Simulation summary

| Crystal | System | Theory | Remark | Energy barrier for hopping into an adjacent Pd vacancy [eV] |
|---|---|---|---|---|
| Hf atom occupying an Pd site in amorphous Pd80Si20 | averaged over sites | r²SCAN | not checked against measurements; a learned potential made the glass; sites were chosen for an easy hop of the host's atom | 0.47 |